[ωB97M(2)//PBE0-D3(BJ)] gas-phase reaction AlH(CH3)Br → Al(CH3) + HBr (remark: the same calculation in ωB97M-V missed its lab check on main-group barriers): activation enthalpy at 298 K (one step) = 286.2 kJ/mol